First-principles data

HSE06+D3 gives a nanosheet of V<sub>2</sub>Pd<sub>3</sub>S<sub>8</sub> in P-3m1 (2-layer) an energy of cleavage of 0.28 J m⁻². MACE-MPA-0+D3(BJ) (machine-learned potential) predicts that CsNa2CuO2 in Fmmm has an atomic volume of 17.5 Å³ per atom.